Simulation summary

## amorphous form of InGaZnO4, Ga atom (bonded to 4 O; 3.93 Å from the defect) at an O vacancy (charge 0; the missing O was bonded to 1 In, 1 Ga and 2 Zn; nearest metals Ga at 1.5 Å, Zn at 1.7 Å, In at 2.3 Å, Zn at 2.6 Å and Zn at 3.3 Å)
LAK on r2SCAN geometries results
remark: such values missed their lab check; a learned potential made the glass; the sign means little, as η is near 1
⁷¹Ga quadrupolar coupling constant C_Q: -12.2 MHz

## amorphous In-Ga-Zn oxide (In:Ga:Zn = 1:2:1), Ga atom (bonded to 4 O; 3.41 Å from the defect) at an O vacancy holding one H (charge +1; as H on metal; the missing O was bonded to 1 In and 2 Ga; nearest metals Ga at 1.8 Å, In at 1.9 Å, Ga at 2.2 Å, Ga at 3.6 Å and Ga at 3.7 Å)
LAK on r2SCAN geometries results
remark: such values missed their lab check; a learned potential made the glass; includes a lasting rearrangement of the glass
⁷¹Ga quadrupolar coupling constant C_Q: 17.0 MHz

## amorphous form of Ga2O3, Ga atom (bonded to 5 O; 3.40 Å from the defect) at interstitial H (charge -1; as a hydroxyl; nearest metals Ga at 2.4 Å, Ga at 2.4 Å, Ga at 2.8 Å, Ga at 3.2 Å and Ga at 3.4 Å)
r2SCAN results
remark: such values missed their lab check; a learned potential made the glass; metals trap two of the electrons, and in HSE06 such forms are almost never as stable as charge +1; includes a lasting rearrangement of the glass
⁷¹Ga quadrupolar coupling constant C_Q: -23.4 MHz
electric field gradient asymmetry parameter: 0.42